HSE gives Cu substituting for Ag in W4Ag in I4/m (1 in 5) a substitution energy of -0.79 eV.

SevenNet-0+D3(BJ) (machine-learned potential) gives Mg substituting for Al (next to 4 Sb) in GaAl2PSb2 in P3m1 (1 in 18) a substitution energy of -0.08 eV.

r²SCAN predicts that vanadium substituting for manganese (site 1 of 3) in Mn-Ga compound MnGa in R-3m (1-in-13 replacement) (remark: doubtful) has a substitution energy of -0.79 eV.

PET-MAD-S 1.6 (machine-learned potential) predicts that Hg substituting for In (5-fold site) in Sr3In7Ga4 in P-1 (1 in 14) has a substitution energy of -0.01 eV.